First-principles data

Formula	Case	Theory	Remark	O K-edge absorption onset shift relative to the same atom without the defect [eV]	O K-edge XAS centroid shift vs. the same atom in the defect-free structure [eV]
amorphous InGaZnO4 of low density (5.24 g/cm³)	O atom (neighbours Zn at 2.01 Å (which has 4 O), Zn at 2.01 Å (4 O), In at 2.15 Å (6 O), In at 2.24 Å (6 O); 2.38 Å from the defect) at an O vacancy (charge +2; the missing O was bonded to 2 In and 1 Zn; nearest metals In at 2.0 Å, In at 2.1 Å, Zn at 2.3 Å, Ga at 3.1 Å and Zn at 3.2 Å)	r2SCAN with a full core hole	such values missed their lab check; a learned potential made the glass; includes a lasting rearrangement of the glass	-0.04	-0.22